{"formula": "hydroxylated monoclinic HfO2(001), with 7.6 bridging OH per nm²", "case": "surface Hf atom (bonded to 8 O; 4.2 Å below the adsorbate-free surface's top heavy atom) beside reacted F2 (split into 2 × F (on Hf)), coverage 0.95 per nm²", "xc": "HSE06 ΔSCF on r2SCAN+rVV10 geometries", "remark": "its lab check passed, but had no case like this; other products may be lower; less sure for a transition metal in a compound", "core-level Hf 4f7/2 binding-energy shift (relative to the substrate's own line) [eV]": 0.26}